* cubic PtK2 (Fm-3m, cubic): DFT (PBEsol) cell volume per atom 34.8 A^3/atom
* AgCuGa2Te2Se2 (C2): MS-PBEl cell volume per atom 26.3 A^3/atom
* rhombohedral CuV3Ti2 (R-3m, rhombohedral): PET-OMAD-S (machine-learned potential) cell volume per atom 13.9 A^3/atom
* Tl3PO4 (P63): HSE06 hybrid DFT cell volume per atom 21.5 A^3/atom
* monoclinic TaZrHf3S6Se4 (Cm, monoclinic): r2SCAN+D3(BJ) cell volume per atom 22.9 A^3/atom
* In3AlSbAs3 (Amm2): PET-OMAD-S (machine-learned potential) cell volume per atom 28.4 A^3/atom
* trigonal Ga2Ni3Mn (P-3m1, trigonal): PET-OMat-S (machine-learned potential) cell volume per atom 12.2 A^3/atom
* tetragonal VNbTi (P4/nmm, tetragonal): PET-OMat-S (machine-learned potential) cell volume per atom 16.4 A^3/atom